DFT results

F⁺ fragment ion production via e⁻ + CHF₂ → CHF + F⁺ + 2e⁻ in the gas phase | PBE0-D3(BJ)//ωB97X-D3(BJ) (remark: not checked against measurements) | thermochemical threshold Eth(0 K) 22.53 eV
amorphous SiO₂ with 4.1×10¹⁴ OH/cm², reaction [C5H13O2Si]* + Mo(cht)(CO)3 → [C5H13O2Si]Mo(cht)(CO)2* + CO (Mo(cht)(CO)3 = tricarbonyl(cycloheptatriene)molybdenum) at a full inhibitor layer of trimethoxy(propyl)silane (bound by Si(nPr)(OMe)3 + H* → SiC5H13O2* + CH4O; 2.8 per nm²), less one molecule per cell,, in-plane cell area 1.45 nm² | r2SCAN+rVV10 (remark: not checked against measurements; from a constrained structure, not a true saddle; one patch of a glass that a learned potential made; the constraint may raise the top; the slab has a lower form) | transition-state level, with the zero of energy at the separated reactants 1.17 eV | energy barrier with respect to the adsorbed state 2.12 eV